First-principles data

compound  symmetry  case  theory  formation energy [eV/atom]
AlSe  -  sheet  r²SCAN  -0.83
NbMo  P2/m  -  PBEsol  -0.07